Copper at an interstitial site neighboring substitutional strontium on the hafnium site (Cuᵢ–Sr_Hf) in monoclinic hafnium dioxide [P2₁/c, #14] (lowest formation energy configuration for each q) was studied in DD-r2SCAN (remark: the supercell may bias an open shell's anisotropy; not checked against measurements), where its lowest eigenvalue of the elastic dipole tensor in charge state 0 (positive for lattice expansion) equals 18.7 eV, its P2 (q = 0), elastic dipole tensor eigenvalue with P1 ≤ P2 ≤ P3 (positive for expansion) equals 23.7 eV and its maximum eigenvalue of the elastic dipole tensor Pij for q = 0 (positive = expansive) equals 35.9 eV.
Within DD-r2SCAN, potassium at an interstitial site neighboring substitutional gallium on the silicon site (Kᵢ–Ga_Si) in low quartz (silicon(IV) oxide) (lowest formation energy configuration for each q) (remark: the supercell may bias an open shell's anisotropy; depends on the cell's size; not checked against measurements) is found to have a lowest eigenvalue of the elastic dipole tensor in charge state +1, with the Fermi level at the VBM (positive for lattice expansion) of 1.9 eV, a second-largest principal value of the elastic dipole tensor Pij at q = +1 with the Fermi level at the valence band edge (positive sign for expansion) of 10.0 eV and a largest principal value of the elastic dipole tensor in charge state +1 with the Fermi level at the VBM (positive for lattice expansion) of 16.8 eV.
Within r²SCAN, substitutional oxygen on the arsenic site neighboring substitutional beryllium on the gallium site (O_As–Be_Ga) in gallium monoarsenide (lowest formation energy configuration for each q) is found to have a lowest eigenvalue of the elastic dipole tensor in charge state 0 (positive for lattice expansion) of -15.5 eV, a P2 (q = 0), elastic dipole tensor eigenvalue with P1 ≤ P2 ≤ P3 (positive for expansion) of -15.5 eV and a maximum eigenvalue of the elastic dipole tensor Pij for q = 0 (positive = expansive) of -2.9 eV.
Substitutional platinum neighboring substitutional arsenic (Pt_Si–As_Si) in elemental silicon (lowest formation energy configuration for each q) was studied in DD-r2SCAN, where its lowest eigenvalue of the elastic dipole tensor in charge state 0 (positive for lattice expansion) equals -8.0 eV, its P2 (q = 0), elastic dipole tensor eigenvalue with P1 ≤ P2 ≤ P3 (positive for expansion) equals -0.4 eV and its maximum eigenvalue of the elastic dipole tensor Pij for q = 0 (positive = expansive) equals 9.3 eV.
Within DD-r2SCAN, substitutional zirconium on the aluminum site neighboring substitutional fluorine on the oxygen site (Zr_Al–F_O) in alpha-aluminium oxide (lowest formation energy configuration for each q) (remark: the supercell may bias an open shell's anisotropy; not checked against measurements) is found to have a lowest eigenvalue of the elastic dipole tensor in charge state +1, with the Fermi level at the VBM (positive for lattice expansion) of 18.0 eV, a second-largest principal value of the elastic dipole tensor Pij at q = +1 with the Fermi level at the valence band edge (positive sign for expansion) of 20.0 eV and a largest principal value of the elastic dipole tensor in charge state +1 with the Fermi level at the VBM (positive for lattice expansion) of 29.8 eV.
Interstitial Hf in cubic BAs [F-43m] (in the lowest form on its migration path) was studied in PBEsol (remark: not checked against measurements), where its lowest eigenvalue of the elastic dipole tensor in charge state 0 (positive for lattice expansion) equals 12.3 eV, its P2 (q = 0), elastic dipole tensor eigenvalue with P1 ≤ P2 ≤ P3 (positive for expansion) equals 12.3 eV and its maximum eigenvalue of the elastic dipole tensor Pij for q = 0 (positive = expansive) equals 43.5 eV.
Be on Al's site next to a vacancy of N in wurtzite AlN [P63mc] (in its lowest form at each charge) was studied in r²SCAN (remark: not checked against measurements), where its lowest eigenvalue of the elastic dipole tensor in charge state +1, with the Fermi level at the VBM (positive for lattice expansion) equals -6.5 eV, its second-largest principal value of the elastic dipole tensor Pij at q = +1 with the Fermi level at the valence band edge (positive sign for expansion) equals -1.8 eV and its largest principal value of the elastic dipole tensor in charge state +1 with the Fermi level at the VBM (positive for lattice expansion) equals 3.6 eV.
A vacancy on the oxygen sublattice neighboring substitutional zirconium on the scandium site (V_O–Zr_Sc) in cubic scandium(III) oxide (lowest formation energy configuration for each q) was studied in HSE06 (remark: not checked against measurements), where its lowest eigenvalue of the elastic dipole tensor in charge state +1, with the Fermi level at the VBM (positive for lattice expansion) equals 0.6 eV, its second-largest principal value of the elastic dipole tensor Pij at q = +1 with the Fermi level at the valence band edge (positive sign for expansion) equals 2.0 eV and its largest principal value of the elastic dipole tensor in charge state +1 with the Fermi level at the VBM (positive for lattice expansion) equals 2.6 eV.
Within r²SCAN, substitutional magnesium on the gallium site neighboring substitutional arsenic on the nitrogen site (Mg_Ga–As_N) in gallium mononitride (lowest formation energy configuration for each q) (remark: not checked against measurements) is found to have a lowest eigenvalue of the elastic dipole tensor in charge state 0 (positive for lattice expansion) of 14.1 eV, a P2 (q = 0), elastic dipole tensor eigenvalue with P1 ≤ P2 ≤ P3 (positive for expansion) of 27.0 eV and a maximum eigenvalue of the elastic dipole tensor Pij for q = 0 (positive = expansive) of 27.0 eV.
Within HSE06, substitutional nitrogen on the oxygen site neighboring substitutional magnesium on the zirconium site (N_O–Mg_Zr) in monoclinic zirconium oxide (lowest formation energy configuration for each q) (remark: the supercell may bias an open shell's anisotropy; not checked against measurements) is found to have a lowest eigenvalue of the elastic dipole tensor in charge state +2, with the Fermi level at the VBM (positive for lattice expansion) of 3.2 eV, a second-largest principal value of the elastic dipole tensor Pij at q = +2 with the Fermi level at the valence band edge (positive sign for expansion) of 7.8 eV and a largest principal value of the elastic dipole tensor in charge state +2 with the Fermi level at the VBM (positive for lattice expansion) of 10.6 eV.
Within DD-r2SCAN, substitutional molybdenum on the indium site neighboring substitutional gallium on the indium site (Mo_In–Ga_In) in c-indium sesquioxide (lowest formation energy configuration for each q) (remark: not checked against measurements) is found to have a lowest eigenvalue of the elastic dipole tensor in charge state +3, with the Fermi level at the VBM (positive for lattice expansion) of -10.5 eV, a second-largest principal value of the elastic dipole tensor Pij at q = +3 with the Fermi level at the valence band edge (positive sign for expansion) of -7.0 eV and a largest principal value of the elastic dipole tensor in charge state +3 with the Fermi level at the VBM (positive for lattice expansion) of -3.9 eV.
Antisite carbon on the silicon sublattice neighboring substitutional boron on the silicon site (C_Si–B_Si) in 4H-carborundum (lowest formation energy configuration for each q) was studied in HSE06 (remark: not checked against measurements), where its lowest eigenvalue of the elastic dipole tensor in charge state +1, with the Fermi level at the VBM (positive for lattice expansion) equals -28.0 eV, its second-largest principal value of the elastic dipole tensor Pij at q = +1 with the Fermi level at the valence band edge (positive sign for expansion) equals -20.5 eV and its largest principal value of the elastic dipole tensor in charge state +1 with the Fermi level at the VBM (positive for lattice expansion) equals -7.8 eV.